DFT results

Task: estimate the r²SCAN+rVV10 result for the reaction Hf(NMe2)3* → Hf(NMe2)2* + NMe2* (further dissociation; following Hf(NMe2)4 → Hf(NMe2)3* + NMe2*; the grafted Hf is bonded to three O of the surface) on m-ZrO₂(1̄11) (clean) (1.33 nm² slab cell).
Answer: Bader charge of the reacting Zr atom at the transition state 2.64 e, Bader charge of the reacting O atom at the transition state -1.32 e, Bader charge of the reacting Hf atom at the transition state 2.53 e and Bader charge of the reacting N atom at the transition state -1.22 e

Task: estimate the r²SCAN+rVV10 result for the ligand transfer F* + SiCl2(CH3)2 → Cl* + SiFCl(CH3)2, which hands Cl to the added Zr atom (originally bonded to 6 F) on β-ZrF₄(100) carrying one extra ZrF₄ formula unit (lateral cell area of 1.54 nm²).
Answer: Bader charge of the reacting Zr atom at the transition state 2.82 e, Bader charge of the reacting F atom at the transition state -0.82 e, Bader charge of the reacting Si atom at the transition state 2.94 e and Bader charge of the reacting Cl atom at the transition state -0.63 e